Simulation summary

[PBE+D3(BJ)] CsPbI2Cl (P4/mmm): atomic volume = 45 Å³ per atom
[PET-OMAD-S (machine-learned potential)] GaAlPAs (Pm): E_f = -0.4 eV atom⁻¹